Simulation summary

| Crystal | Space group | System | observed | Theory | Remark | Result |
|---|---|---|---|---|---|---|
| H–Si(CH2)–NH–Si(O)–PH2 dimers at −1% strain | - | - | - | Quantum ESPRESSO (PBE, equivalent core) | - | Si 2p CLS (left atom) 0.90 eV; Si 2p chemical shift for the right-hand atom 1.54 eV |
| Mg6Rh4Pt2Al | I4/mmm | - | - | r2SCAN meta-GGA | - | E_f -0.73 eV atom⁻¹ |
| BaSc6Sb4 | I4/mmm | - | - | GGA-PBE | - | theoretical density 5.03 g/cm3; cohesive energy of the solid 4.15 eV atom⁻¹; N(EF) 0.87 per eV per atom |
| SrCaMgAs2 | Cmc21 | - | - | r²SCAN+rVV10 | - | E_f -1.30 eV atom⁻¹ |
| thorium oxysulfide (ThOS) | P4/nmm | - | - | r2SCAN meta-GGA | - | E_f -3.36 eV atom⁻¹ |
| H\|Si2\|H at +3% strain with 14.5×10¹² holes per cm² | - | - | - | VASP (PBE, rigid bands) | - | Stark-induced change in the band gap -6 meV; gate voltage -1.65 V; capacitance-equivalent thickness (CET) 1.71 nm |
| AlSb, doped with 10^20.62 cm⁻³ Zn, grown at 700 °C with anion share 0.66 and 10^−1 bar of hydrogen, annealed at 400 °C | - | - | - | VASP (PBEsol with hybrid band edges) | - | common logarithm of the number of holes per cubic centimeter 19.82; decimal logarithm of the compensation charge density in cm⁻³ 20.08; supersaturation (μ − μ_sat) 0.181 eV |
| NiCuSi | Pnma | - | - | r2SCAN meta-GGA | - | net spin moment 0.00 μ_B/atom |
| Al2GeSe4 | P1 | neutral Ge vacancy, Ge-rich | - | r²SCAN+rVV10 | - | formation energy 1.62 eV |
| Y3CNF2 | R3m | - | - | HSE06 hybrid DFT | - | computed band gap Eg 1.33 eV |
| actinium (Ac) | Fm-3m | - | Ac (fcc, Fm-3m): density = 10.07 g/cm³ (298 K, X-ray) | r2SCAN meta-GGA | - | theoretical density 8.15 g/cm3; energy relative to competing phases 18 meV/atom; cohesive energy of the solid 3.52 eV atom⁻¹; N(EF) 1.91 per eV per atom |
| (110) PdAgZn2 surface | Fm-3m | - | - | RPBE | - | energy of oxygen adsorption with the revised Perdew–Burke–Ernzerhof (RPBE) functional 0.81 eV; ΔE_CO* (RPBE) -0.58 eV; RPBE-calculated ΔE_ads(O) − ΔE_ads(CO) 1.39 eV |
| Zr2Ir3Ga | P63/mmc | - | - | r2SCAN meta-GGA | - | mean atomic volume 16.6 Å³ per atom |
| sulvanite-type copper tantalum sulfide | - | - | - | HSE06 hybrid DFT | - | computed minimum direct energy gap 3.43 eV |
| zinc-blende beryllium sulphide | - | - | formation enthalpy = -238 kJ/mol (298 K) | r2SCAN meta-GGA | - | E_f -1.23 eV atom⁻¹ |
| ZrCoGa | P-62m | - | - | r2SCAN meta-GGA | - | E_f -0.53 eV atom⁻¹ |
| CoNiGa2Ge | P3m1 | - | - | r2SCAN meta-GGA | - | net spin moment 0.00 μ_B/atom |
| fourfold-coordinated F next to Si in HfO2 at Δμ(O) = −1 eV | - | - | - | Our DFT code (r²SCAN, Freysoldt) | - | thermal trap depth of the first electron 0.853 eV; optical trap depth of the first electron 2.91 eV |
| HgCr2O7 | C2 | (010) surface, no spin | - | r²SCAN+rVV10 | may be polar | surface energy 0.45 J/m2 |
| IrCu6Ga | Fm-3m | - | - | r2SCAN meta-GGA | - | net spin moment 0.00 μ_B/atom |
| (0001) SrCu surface | P63/mmc | - | - | GGA-PBE | - | work function Φ 2.69 eV |
| Si grown at 950 °C and doped with Ga to 10^19.3 cm⁻³ | - | - | - | HSE (25% exact exchange in Si, 33% in Ge) defect energies with mass action | - | common logarithm of the number of holes per cubic centimeter 19.30; log10 concentration at the solubility limit (at./cm³) 19.61; supersaturation (μ − μ_sat) -0.144 eV |
| GaAlO3 | Pna21 | - | - | GGA-PBEsol | - | mean atomic volume 9.7 Å³ per atom |
| SrCa2Sb2 | P-3m1 | - | - | r2SCAN meta-GGA | - | net spin moment 0.00 μ_B/atom |